DFT results

formula & case & theory & result \\
\hline
first intermediate in the aqueous cleavage of the Ge-Si bond of GeH(SiH3)F-SiH3 (a cluster model of SiGe) by F⁻ & 3 further explicit waters, etchant at 1 mol/L, associative path; at this point: adduct & B3LYP-D4/C-PCM & Ge–Si distance to the leaving group 2.389 Å \\
the third transition state in the aqueous oxidation of the Ge-Si bond of GeHF2-SiH3 (a cluster model of SiGe) by H2O2 & 3 further explicit waters, etchant at 1 mol/L, multistep oxidation; at this point: Ge-O forms, O-O breaks and H transfer & B3LYP-D4/C-PCM & Ge–Si distance to the leaving group 3.140 Å; imaginary frequency magnitude 460 cm-1; length of the forming Ge–O bond 2.439 Å; entering group–reaction centre–leaving group angle 33 degrees \\
the first intermediate in the aqueous oxidation of the Ge-Si bond of Ge(SiH3)(OH)2-SiH3 (a cluster model of SiGe) by HO2⁻ & 3 further explicit waters, etchant at 1 mol/L, multistep oxidation; at this point: adduct & B3LYP-D4/C-PCM & Ge–Si distance to the leaving group 2.400 Å \\
second intermediate in the cleavage of the Ge–Si bond of the SiGe cluster model Ge(SiH$_3$)(OH)$_2$-SiH$_3$ by HF$_2$⁻ in aqueous solution & no further explicit waters, etchant at 1 mol/L, associative path; at this point: with the bond broken and a new group on the center & B3LYP-D4/C-PCM & Ge–Si distance to the leaving group 4.054 Å; interatomic distance between Ge and F in the new bond 1.798 Å; angle between the newly formed bond and the leaving-group bond 107 degrees \\
TS2 for cleavage of the Ge–Si bond of the SiGe model cluster GeH$_2$(SiH$_3$)-SiH$_3$ by NH$_3$ in water & 3 further explicit waters, etchant at 1 mol/L, direct path with no adduct; at this point: 2 H transfers & B3LYP-D4/C-PCM & Ge–Si distance to the leaving group 4.068 Å; imaginary frequency magnitude 1290 cm-1 \\
the first intermediate in the aqueous cleavage of the Ge-Si bond of Ge(OSiH3)3-SiH3 (a cluster model of SiGe under its native oxide) by OH⁻ & 3 further explicit waters, etchant at 1 mol/L, associative path; at this point: adduct & B3LYP-D4/C-PCM & Ge–Si distance to the leaving group 2.390 Å \\
first intermediate in the aqueous oxidation of the Ge-Si bond of GeH(GeH3)2-SiH3 (a cluster model of SiGe) by HO2⁻ & 3 further explicit waters, etchant at 1 mol/L, multistep oxidation; at this point: with the bond whole & B3LYP-D4/C-PCM & Ge–Si distance to the leaving group 2.425 Å \\
first TS in the Ge-Si bond-breaking reaction of OH⁻(aq) with the SiGe model cluster Ge(SiH$_3$)$_3$-SiH$_3$ & 3 further explicit waters, etchant at 1 mol/L, direct path with no adduct; at this point: Ge-O forms and Ge-Si breaks & B3LYP-D4/C-PCM & Ge–Si distance to the leaving group 2.562 Å; imaginary frequency magnitude 73 cm-1; length of the forming Ge–O bond 2.299 Å; entering group–reaction centre–leaving group angle 177 degrees \\
the second intermediate in the aqueous oxidation of the Ge-Si bond of Ge(SiH3)(OH)2-SiH3 (a cluster model of SiGe) by H2O2 with NH3 & 3 further explicit waters, etchant at 1 mol/L, its parts already together, multistep oxidation; at this point: with the bond broken and nothing in its place & B3LYP-D4/C-PCM & Ge–Si distance to the leaving group 4.386 Å \\
the second transition state in the aqueous cleavage of the Ge-Si bond of Ge(OH)3-SiH3 (a cluster model of SiGe) by water & 3 further explicit waters, in pure water, associative path; at this point: Ge-Si breaks & B3LYP-D4/C-PCM & Ge–Si distance to the leaving group 3.585 Å; imaginary frequency magnitude 77 cm-1 \\
second transition state in the aqueous oxidation of the Ge-Si bond of GeH-Si at a corner of a ten-atom cage cut from silicon and capped with H, as on a (111) face, with Si elsewhere (a cluster model of SiGe) by HO2⁻ & 3 further explicit waters, etchant at 1 mol/L, multistep oxidation; at this point: Ge-O forms, Ge-Si breaks and O-O breaks & B3LYP-D4/C-PCM & Ge–Si distance to the leaving group 2.888 Å; imaginary frequency magnitude 400 cm-1; length of the forming Ge–O bond 2.680 Å; entering group–reaction centre–leaving group angle 36 degrees \\
the intermediate in the aqueous cleavage of the Ge-Si bond of Ge(SiH3)F2-SiH3 (a cluster model of SiGe) by OH⁻ & 3 further explicit waters, etchant at 1 mol/L, associative path; at this point: adduct & B3LYP-D4/C-PCM & Ge–Si distance to the leaving group 2.402 Å; interatomic distance between Ge and O in the new bond 1.848 Å; angle between the newly formed bond and the leaving-group bond 119 degrees \\
gaseous Ge(SiMe3)Cl3 & - & PBE0-D3(BJ) & central-atom-to-ligand Ge-Si distance 2.392 Å; central-atom-to-ligand Ge-Cl distance 2.156 Å; IAO atomic charge at the Ge centre 0.73 e; QTAIM atomic charge q(Ge) at the central atom 1.06 e \\
second TS in the Ge-Si bond-breaking reaction of the SiGe model cluster GeH(SiH$_3$)(OH)-SiH$_3$ with OH⁻(aq) & 3 further explicit waters, etchant at 1 mol/L, associative path; at this point: Ge-Si breaks & B3LYP-D4/C-PCM & Ge–Si distance to the leaving group 3.520 Å; imaginary frequency magnitude 32 cm-1 \\
third transition state for cleavage of the Ge–Si bond in the SiGe cluster model Ge(GeH$_3$)$_2$(OH)-SiH$_3$ by OH⁻ in aqueous solution & 3 further explicit waters, etchant at 1 mol/L, associative path; at this point: H transfer & B3LYP-D4/C-PCM & Ge–Si distance to the leaving group 4.119 Å; imaginary frequency magnitude 1191 cm-1 \\
second intermediate in the aqueous oxidation of the Ge-Si bond of GeH2(SiH3)-SiH3 (a cluster model of SiGe) by H2O2 with F⁻ & 3 further explicit waters, etchant at 1 mol/L, its parts already together, multistep oxidation; at this point: with the bond broken and nothing in its place & B3LYP-D4/C-PCM & Ge–Si distance to the leaving group 4.263 Å \\